{"formula": "Hg2SiSe4", "sg": "I-4, No. 82", "xc": "PBEsol+D3(BJ)", "calculated band gap [eV]": 0.74}
{"formula": "Ba2SrB2O6", "sg": "R-3m, No. 166", "xc": "PBEsol", "εs": 12.3}
{"formula": "Co3Al", "sg": "Fm-3m, No. 225", "xc": "r2SCAN", "softest optical mode frequency at q = 0 (negative if unstable) [cm⁻¹]": 219.8}
{"formula": "Ti2MoC", "sg": "C2/m", "case": "on the lattice of Ti2NbC", "xc": "r2SCAN", "density of states within about 0.2 eV of the Fermi energy [states/eV per atom]": 0.991, "Fermi velocity averaged over the Fermi surface [10⁵ m/s]": 2.775, "isotropically averaged Drude plasma energy [eV]": 4.251, "ρ × λ (directional average) [10⁻¹⁶ Ω m²]": 8.288}